Simulation summary

Compound, Space group, Theory, Formation enthalpy [eV atom⁻¹]
K3NaCrCl6, R-3m, PET-OMat-S (machine-learned potential), -1.77